Simulation summary

formula, space group, theory, hole conductivity effective mass (directional harmonic mean) [m_e]
cubic boron arsenide, F-43m, WC, 0.232